Simulation summary

- Cd2 Mn2 Se1 Te3 in P3m1: DFT (PBEsol) (remark: not the ground state) formation energy -0.2 eV per atom
- Y2InO in R-3m: SevenNet-l3i5 (machine-learned potential) formation energy -1.5 eV per atom
- Pb1 S3 Sn1 Zn1 in P3m1: DFT (r2SCAN) (remark: doubtful: it includes the strain energy of another functional's geometry) formation energy -0.5 eV per atom
- C1 Mo1 V1 in P31m: SCAN (remark: doubtful: it includes the strain energy of another functional's geometry) formation energy -0.4 eV per atom
- Ag3 Au2 Cd1 Pd6 in I4mm: rev-vdW-DF2 (remark: doubtful: it includes the strain energy of another functional's geometry) formation energy -0.1 eV per atom
- La1 Pd4 Pt1 in Cmmm: r2SCAN+SOC formation energy -0.7 eV per atom
- Cu2 Sr1 in Fd-3m: optB86b-vdW formation energy 0.0 eV per atom
- Co8 W1 in I4/mmm: DFT (r2SCAN) (remark: doubtful) formation energy 0.1 eV per atom
- Al2 Au3 In1 in P4/mmm: optB88-vdW formation energy -0.2 eV per atom
- As1 Ga4 P3 in Pmm2: AM05 (remark: doubtful: it includes the strain energy of another functional's geometry) formation energy -0.4 eV per atom
- Hg4 S2 Se1 Te1 in I-42m: DFT (r2SCAN) formation energy -0.2 eV per atom
- chalcopyrite AgFeSe2 in I-42d: DFT (PBEsol) formation energy -0.1 eV per atom
- Cd3Mg3Se5Te in P3m1: DFT-LDA (remark: doubtful: it includes the strain energy of another functional's geometry) formation energy -0.8 eV per atom
- Hf2 N5 Ta1 W2 in P3m1: hybrid DFT (HSE06) (remark: doubtful: it includes the strain energy of another functional's geometry) formation energy -0.8 eV per atom
- Al1 As5 Ga4 in I-4: hybrid DFT (HSE06) (remark: doubtful: it includes the strain energy of another functional's geometry) formation energy -0.5 eV per atom
- Sn2Se3 in R-3m: r2SCAN+rVV10 formation energy -0.4 eV per atom
- HfNb2 in P-6m2: MACE-MPA-0 (machine-learned potential) formation energy 0.2 eV per atom
- Ag2 Be1 Ge1 S4 in I-42m: DFT (r2SCAN) formation energy -0.5 eV per atom
- Mg2 Ni1 Sc2 in I4/mmm: hybrid DFT (HSE06) formation energy -0.3 eV per atom
- Ag2 Cs1 O8 P2 Sc1 in P-3m1: hybrid DFT (HSE06) formation energy -2.2 eV per atom
- Ba2 C4 Ca1 O12 Sr1 in Pm: AM05 (remark: doubtful: it includes the strain energy of another functional's geometry) formation energy -2.3 eV per atom
- Fe2 O6 Sb1 Sc1 in R3: DFT (r2SCAN) (remark: not the ground state) formation energy -2.0 eV per atom
- Pb1 Si2 Sn1 Te6 in P312: DFT-LDA formation energy -0.1 eV per atom
- Ca2 Cl1 N2 in C2/c: DFT (PBEsol) formation energy -1.3 eV per atom